Calculated properties

formula & space group & measured & method & remark & result \\
\hline
MgTe (magnesium telluride) & R-3m, #166 & - & r2SCAN+rVV10 shifted to the HSE06 gap & - & onset of direct absorption at 1 per μm 3.24 eV; theoretical onset above band gap 0.40 eV; onset of direct absorption at 10 per μm 4.21 eV; direct absorption at 589 nm 0.00 per μm; efficiency of an ideal solar cell 0.5 μm thick by direct absorption 2.9 % \\
Nb1 Pd1 Ta1 Ti1 & F-43m, #216 & - & DFT-r2SCAN & - & colour CIELAB (L*) 87; colour CIELAB (a*) -6; colour CIELAB (b*) 4; colour CIELAB (C*) 7 \\
Ag2 Al1 In1 Se4 & I-4, #82 & - & r2SCAN+rVV10 & - & mean electron effective mass 0.13 m_e \\
Sr6RhPd & Amm2 & - & r2SCAN+rVV10 & - & electrons per atom (filled shells, Rh 4d) 9.1; band centre from the Fermi level (filled shells, Rh 4d) -1.56 eV; electrons per atom (filled shells, Pd 4d) 9.7; band centre from the Fermi level (filled shells, Pd 4d) -2.77 eV \\
Pd₃P₂S₈ (palladium thiophosphate) & P-3m1, #164 & - & r2SCAN+rVV10 & - & distance to the next valence band 0.00 eV \\
Au4 Ca1 Sr1 Zn2 & R-3m, #166 & - & DFT-r2SCAN & - & electrons per atom (filled shells, Au 5d) 9.8; band centre from the Fermi level (filled shells, Au 5d) -4.83 eV; electrons per atom (filled shells, Zn 3d) 10; band centre from the Fermi level (filled shells, Zn 3d) -7.68 eV \\
HfZr2Se6 & P-3m1 & - & r2SCAN+rVV10 & - & volume 25 Å³/atom \\
Rb2Ni3S4 & Fmmm & - & DFT-r2SCAN & - & bulk over shear modulus 2.29; longitudinal sound speed 3.44 km/s; transverse sound speed 1.81 km/s; mean sound speed 2.02 km/s; Debye temperature 213 K; minimum lattice thermal conductivity 0.49 W/(m K) \\
Mn1 O6 Sc1 Tl2 & P1, #1 & - & DFT-r2SCAN & - & electron density of states mass 0.48 m_e; effective density of conduction states at 300 K 8.5e+18 per cm³; distance to the next conduction band of its spin 1.04 eV; hole mass 8.0 m_e; hole density of states mass 9.3 m_e; effective density of valence states at 300 K 7.1e+20 per cm³ \\
Au2 Ga2 La1 Sn1 & P-3m1, #164 & - & DFT-r2SCAN & - & field gradient Vzz (La) 1.93 ×10²¹ V/m²; field gradient's asymmetry (La) 0.00; quadrupole coupling size (La) 9.61 MHz; highest NQR line (La) 2.06 MHz; field gradient Vzz (Ga) 7.55 ×10²¹ V/m²; field gradient's asymmetry (Ga) 0.00 \\
Ba4AmIr3O12 & C2/m & - & DFT-r2SCAN & - & sizes of spin moments (with spin-orbit coupling, Am) 4.40 μB \\
C₈H₁₂CuN₆O₆ & P-1, #2 & - & r2SCAN+rVV10 & - & electrons per atom (filled shells, Cu 3d) 9.3; band centre from the valence band top (filled shells, Cu 3d) -2.30 eV; electrons per atom (filled shells, C 2p) 2.3; band centre from the valence band top (filled shells, C 2p) -5.88 eV; electrons per atom (filled shells, O 2p) 4.5; band centre from the valence band top (filled shells, O 2p) -4.83 eV \\
Bi3 Ga1 S6 & Cmc2₁, #36 & - & r2SCAN+rVV10 & - & distance to the next valence band 0.00 eV \\
Mn2 Ti3 & P4/mmm, #123 & - & DFT-r2SCAN & - & unscreened plasma energy of free electrons 4.28 eV; least unscreened plasma energy over polarisations 2.47 eV; lowest plasmon 9.74 eV; sunlight absorbed by an opaque piece 43 %; daylight through a 10 nm film 26 %; width of hyperbolic range 0.00 eV \\
La4PTe3 & I4/mmm & - & r2SCAN+rVV10 & - & plasma frequency 4.08 eV; rms Fermi velocity 6.54 ×10⁵ m/s; resistivity times mean free path 19.9 ×10⁻¹⁶ Ω m²; lowest plasma frequency 3.01 eV; highest plasma frequency 4.52 eV; resistivity times mean free path along best axis 16.5 ×10⁻¹⁶ Ω m² \\
Li5CoF8 & Cmmm & - & DFT-HSE06 & - & theoretical band gap 5.5 eV \\
Ir1 Mn3 Ta2 & R-3m, #166 & - & DFT-r2SCAN & - & plasma frequency 1.69 eV; rms Fermi velocity 1.37 ×10⁵ m/s; resistivity times mean free path 26.0 ×10⁻¹⁶ Ω m²; lowest plasma frequency 1.65 eV; highest plasma frequency 1.76 eV; resistivity times mean free path along best axis 24.2 ×10⁻¹⁶ Ω m² \\
SrCuF4 & I41/a & - & r2SCAN+U & - & mean Bader charge (Sr) 1.73 e; mean Bader charge (Cu) 1.41 e; mean Bader charge (F) -0.79 e \\
B2 La3 Li1 O8 & P-3m1, #164 & - & DFT-HSE06 & - & theoretical band gap 5.7 eV \\
Ag1 Al12 Mg16 & R3m, #160 & - & DFT-r2SCAN & - & mean Bader basin volume (Mg) 8.1 Å³; mean Bader basin volume (Ag) 27.5 Å³; mean Bader basin volume (Al) 34.2 Å³ \\
Ni3 Sc1 & Pm-3m, #221 & - & DFT-r2SCAN & - & mean Bader basin volume (Sc) 9.2 Å³; mean Bader basin volume (Ni) 13.4 Å³ \\
RbTiSbO4 & P21/m & - & DFT-r2SCAN & - & field gradient Vzz (Rb) 4.26 ×10²¹ V/m²; field gradient's asymmetry (Rb) 0.76; quadrupole coupling size (Rb) 13.8 MHz; highest NQR line (Rb) 7.51 MHz; field gradient Vzz (Ti) -1.18 ×10²¹ V/m²; field gradient's asymmetry (Ti) 0.38 \\
Y4Cu3Au & Pmm2 & - & DFT-r2SCAN & - & reflectance (450 nm) 45 %; reflectance (550 nm) 58 %; reflectance (633 nm) 64 %; reflectance (650 nm) 65 % \\
Ag2 Cs2 Te4 U1 & C2/m, #12 & - & DFT-HSE06 & - & theoretical least direct gap 1.37 eV \\
Nb1 Rh6 W1 & P-6m2, #187 & - & DFT-r2SCAN & metallic, and in good metals electrons carry most of the heat & bulk over shear modulus 2.01; longitudinal sound speed 6.12 km/s; transverse sound speed 3.35 km/s; mean sound speed 3.73 km/s; Debye temperature 459 K; minimum lattice thermal conductivity 1.2 W/(m K) \\
Al9 Mg3 Pd2 & Immm, #71 & - & DFT-r2SCAN & - & colour CIELAB (L*) 87; colour CIELAB (a*) 1; colour CIELAB (b*) -3; colour CIELAB (C*) 3 \\
Ho7 I12 Pt1 & R-3, #148 & - & r2SCAN+rVV10 shifted to the HSE06 gap & 4f levels left out & theoretical onset above band gap 0.11 eV; onset of direct absorption at 10 per μm 1.14 eV; direct absorption at 589 nm 17 per μm; efficiency of an ideal solar cell 0.5 μm thick by direct absorption 12.9 % \\
Cu1 Ga2 La1 Pd4 & R-3m, #166 & - & DFT-r2SCAN & - & field gradient Vzz (La) -13.5 ×10²¹ V/m²; field gradient's asymmetry (La) 0.00; quadrupole coupling size (La) 67.1 MHz; highest NQR line (La) 14.4 MHz; field gradient Vzz (Cu) 0.33 ×10²¹ V/m²; field gradient's asymmetry (Cu) 0.00 \\
Ag1 O8 P2 Ta1 & C2/m, #12 & - & DFT-r2SCAN & elastically unstable & elastic constant (C44) 2.9 GPa; elastic constant (C55) 48.8 GPa; elastic constant (C66) 26.5 GPa; elastic constant (C15) 43.9 GPa; elastic constant (C25) 25.0 GPa; elastic constant (C35) 35.5 GPa \\
O6 Rb2 Sn1 Y2 & C2/m, #12 & - & DFT-HSE06 & - & theoretical band gap 4.7 eV \\
rock-salt LiBr & Fm-3m & longitudinal speed of sound = 3.624 km/s (rock salt, 295 K, Hill average of single-crystal elastic constants, ultrasonic pulse), transverse speed of sound = 2.059 km/s (rock salt, 300 K, Hill average of single-crystal elastic constants, ultrasonic pulse), Debye temperature = 249 K (NaCl structure, 298 K, from elastic constants, from room-temperature elastic constants) & DFT-r2SCAN & - & bulk over shear modulus 1.51; longitudinal sound speed 3.87 km/s; transverse sound speed 2.30 km/s; mean sound speed 2.55 km/s; Debye temperature 277 K; minimum lattice thermal conductivity 0.63 W/(m K) \\
Bi1 Zn2 Zr5 & I4/mcm, #140 & - & DFT-r2SCAN & - & quadrupole coupling size (Bi) 121 MHz; highest NQR line (Bi) 20.2 MHz \\